First-principles data

r²SCAN gives N on C's site at the C core of the 90° Shockley partial in SiC (space group F-43m, cubic) (Burgers vector 1/6⟨112⟩, line along ⟨110⟩, glide plane (111), core structure: glide set, with the double-period reconstruction, one defect per 12.3 Å of line) (remark: not checked against measurements) an ε(+1/0) − E_VBM,bulk at the core of 1.24 eV and an ε(0/-1) − E_VBM,bulk at the core of 1.52 eV.

HSE06 ΔSCF on r2SCAN geometries predicts that a Zn atom (neighbours O at 1.91, 1.95 and 2.08 Å; H at 1.71 Å; nearest metal Zn at 2.58 Å; 1.71 Å from the defect) at an O vacancy holding two H (charge 0; as two H on metals; the missing O was bonded to 4 Zn; nearest metals Zn at 1.8 Å, Zn at 2.1 Å, Zn at 2.4 Å, Zn at 2.8 Å and Ga at 3.4 Å) in amorphous In-Ga-Zn oxide (In:Ga:Zn = 1:3:6) (remark: not checked against measurements; a learned potential made the glass) has a Zn 2p binding energy relative to the average for zinc in the defect-free film of 0.13 eV.

ωB97M-V//ωB97X-D3(BJ) gives the gas-phase dissociation SeMePh⁺ → SePh⁺ + CH3 (remark: not checked against measurements) a fragmentation energy at 0 K of 3.03 eV.

HISS predicts that an As–As bonded As dangling bond with two further Ga back-bonds, close to the Al2O3-on-As-terminated GaAs(001) interface (1.6 Å into the GaAs from interface 2, the lower As-terminated (001) face of GaAs against Al2O3, total charge 0, reaction: As-H → H in one of that atom's back bonds) (remark: one path at one site in one model; the bonds that change differ from those named; the reactants have a lower arrangement; not checked against measurements) has an energy of the initial state relative to the neutral passivated site alone of 0.27 eV.